First-principles data

crystal & symmetry & case & theory & longest Cu bond length in the first coordination shell [Å] & mean transverse normal strain [%] \\
\hline
copper chloride CuCl3 & C2/m & uniaxial strain ε = -3.6% along [001] & r2SCAN+D3(BJ) & 2.334 & 0.811 \\
RbTlCuAuI4 & C2 & +0.5% uniaxial strain along [100] & HSE06 & 2.827 & -0.154 \\